Calculated properties

Formula & Symmetry & Case & Method & Lowest optical phonon at the zone centre (negative if imaginary) [cm⁻¹] \\
\hline
chalcopyrite CuGaSe₂ & - & +0.8% uniaxial strain parallel to [100] & CHGNet 0.3.0+D3(BJ) (machine-learned potential) & 41.11 \\
Ca₂V₂O₇ & C2/m & - & PET-OMat-S (machine-learned potential) & 112.1 \\